## hydroxyl-terminated β-Ga2O3(010), 5.8 terminal OH and 5.8 bridging OH per nm², reaction O-H* + GaEt3 → O-GaEt2* + C2H6 (first ligand exchange), 1.37 nm² cell
transition-state theory on HSE06-D3(BJ)//r2SCAN+rVV10 results
remark: r2SCAN+rVV10 missed its lab check on barriers; a lower path may exist
log10 of the rate constant of crossing the barrier in s⁻¹ (from the adsorbed state, 100 °C): 3.2
log10 of the rate constant of crossing the barrier in s⁻¹ (from the adsorbed state, 200 °C): 5.1
log10 of the rate constant of crossing the barrier in s⁻¹ (from the adsorbed state, 300 °C): 6.4
log10 of the rate constant of crossing the barrier in s⁻¹ (from the adsorbed state, 400 °C): 7.3

## low-density a-InGaZnO4 (ρ = 5.24 g/cm³), Ga atom (neighbours O at 1.82, 1.85 and 1.86 Å; nearest metal Zn at 3.05 Å; 3.14 Å from the defect) with the most spin in its sphere at an O vacancy (charge +1; the missing O was bonded to 2 In and 1 Ga; nearest metals In at 2.4 Å, In at 2.5 Å, Ga at 3.1 Å, Ga at 3.1 Å and In at 3.5 Å)
LAK on r2SCAN geometries results
remark: a learned potential made the glass; this form is never the stable one in HSE06
net s spin on the atom (in its PAW sphere): 0.100 electrons
net p spin on the atom (in its PAW sphere): 0.099 electrons
net d spin on the atom (in its PAW sphere): 0.008 electrons

## bare C54-TiSi2(001), etch step HCl(g) → Cl (on 1 Ti) + H (on 1 Si and 1 Ti) (HCl breaking its H-Cl bond), 1.57 nm² cell
RPBE//r2SCAN+rVV10 results
remark: not checked against measurements; the surface is metastable, as it has a lower form
activation barrier (from the adsorbed state): 0.01 eV
transition-state energy (relative to the separated reactants): -0.09 eV
reverse barrier: 1.35 eV

## adsorbed SiH4 on the Si-terminated (011) surface of MnP-type RhSi (axis convention b < a < c)
rev-vdW-DF2 results
remark: this method missed its lab check
adsorption energy (negative if bound): -0.42 eV

## CCHCHCCHC(ads) → CHCCHCHC(ads) + C(ads) on Rh(111)
harmonic transition-state theory on rev-vdW-DF2 results
remark: this method missed its lab check on barriers
log10 of the forward rate constant in s⁻¹ (200 °C): -0.4
log10 of the forward rate constant in s⁻¹ (300 °C): 2.0
log10 of the forward rate constant in s⁻¹ (400 °C): 3.8
log10 of the backward rate constant in s⁻¹ (300 °C, per site at unit coverages): 3.1

## gaseous In(OAc)2, name: bis(acetato)indium
ωB97M-V//ωB97X-D3(BJ) results
In 5s share of the orbital emptied by vertical ionization: 43 %
In 5p share of the orbital emptied by vertical ionization: 24 %
O 2p share of the orbital emptied by vertical ionization: 23 %
share of the orbital emptied by vertical ionization that lies outside the free atoms' occupied shells: 6 %
root-mean-square radius of the orbital emptied by vertical ionization: 1.9 Å

## germanium (Fd-3m, No. 227), Bi_Ge at the (111) extrinsic stacking fault, charge 0, with its carrier, as in a heavily doped crystal, relative to its site in the bulk
HSE06 on r2SCAN geometries (VASP) results
remark: not checked against measurements; the cell has little or no gap
site energy (1.2 Å from the fault's middle, in cubic stacking): -0.026 eV
site energy (2.0 Å from the fault's middle, in hexagonal stacking): -0.059 eV
site energy (4.5 Å from the fault's middle, in hexagonal stacking): -0.068 eV

## amorphous In-Ga-Zn-O (In:Ga:Zn = 1:3:6), Ga atom (neighbours O at 1.81, 1.84 and 1.85 Å; H at 1.73 Å; nearest metal Zn at 2.95 Å; 1.73 Å from the defect) at an O vacancy holding two H (charge +2; as one H on metal and a hydroxyl; the missing O was bonded to 1 In, 1 Ga and 2 Zn; nearest metals Ga at 1.9 Å, Zn at 2.0 Å, Zn at 2.2 Å, In at 3.1 Å and Ga at 3.5 Å)
LAK on r2SCAN geometries results
remark: such values missed their lab check; a learned potential made the glass
quadrupole coupling C_Q of ⁷¹Ga: 26.6 MHz
field-gradient asymmetry η: 0.18

## cubic boron monoarsenide, Ga replacing B, neutral
PBEsol (partly with r2SCAN force constants) + T-matrix results
remark: not checked against measurements
resonant phonon-scattering frequency: 3.4 THz

## alpha-cristobalite SiO2 (101) surface carrying 4.9 × 10¹⁴ single silanols/cm², band of the torsion of CH3 bonded to N (3 modes per cell) at the reacting site after the step O-H* + HfCp(NMe2)3 → O-Hf(C5H5)(NMe2)2* + HNMe2, 1.6 nm² cell
rev-vdW-DF2 results
remark: not checked against measurements; the product may have lower forms; less sure, as it couples to atoms that were held
infrared intensity (per cell, field normal to the surface): 8.6 km/mol

## neutral C atom interacting with a neutral Ru atom in vacuum, lowest electronic state found, head-on collision, by centre-of-mass energy
scalar-relativistic MP2 results
remark: not checked against measurements; far from CCSD(T), as second order isn't enough
distance of closest approach (at 1 eV): 1.202 Å

## gaseous Cu(P(CH3)3)Cp
PBE0-D3(BJ) results
Cu-P distance (centre to ligand): 2.111 Å
Cu-C distance (centre to ligand): 2.195 Å
intrinsic atomic orbital charge on the central Cu: 0.69 e
Bader charge on the central Cu: 0.34 e